DFT results

LC-ωPBE run on near-interface Si dangling bond with three O back-bonds at SiO2/Si-strained Si0.75Ge0.25(110), 4.3 Å into the amorphous SiO2 from interface 2, total charge 0, reaction: Si• + HF → Si-F + H (remark: one path at one site in one model; not checked against measurements) finished: relative energy of the initial state (zero: separated neutral dangling bond and HF gas molecule) = 0.09 eV, transition-state energy, ETS, with the bare neutral dangling bond and HF in the gas phase as the energy zero = 0.87 eV, EFS relative to neutral DB + HF(g) = -0.92 eV, ΔE(∞), reactants and products each at infinite separation = -1.04 eV
LC-ωPBE run on Si dangling bond back-bonded to two Si and one O near the HfO2/Si(001) interface, 0.4 Å into the Si from interface 1, the upper (001) face of Si against HfO2, total charge 0, reaction: Si• + HF → Si-F + H (remark: one path at one site in one model; the released atom ends up bonded, not free; an end point may not be fully relaxed; the path dips below its start; the reactants have a lower arrangement; not checked against measurements) finished: relative energy of the initial state (zero: separated neutral dangling bond and HF gas molecule) = 0.10 eV